When CoCp2 adsorbed on amorphous SiO2 with 4.1 OH per nm² (adsorbed as the whole molecule, 0.69 per square nanometre) is calculated with ωB97M-V//r2SCAN+rVV10 (remark: the same calculation in r2SCAN+rVV10 missed its lab check; one small patch, and a learned potential made the glass; the surface is metastable, as it has a lower form), the adsorption energy, defined as E(adsorbate/surface) − E(surface) − E(free adsorbate) is -0.92 eV.